First-principles data

Within r2SCAN+SOC, the (001) surface of CaPdIn2 (Cmcm) (7.7 Å film) (remark: doubtful: it includes the strain energy of another functional's geometry) is found to have an E_surf of 1.09 J/m^2.
A (110) slab of MoFe₂Pt₃ (P4/mmm) (film thickness 3.8 Å) was studied in GGA-PBEsol, where its E_surf equals 2.55 J/m^2.
A (100) slab of LaSnSe (P4/nmm) (film thickness 8.4 Å) was studied in HSE12 (remark: doubtful: it includes the strain energy of another functional's geometry), where its E_surf equals 0.82 J/m^2.
The (101) surface of Mg2Pd (I4/mcm) (10.5 Å film) was studied in PET-OMAD-S (machine-learned potential), where its E_surf equals 1.04 J/m^2.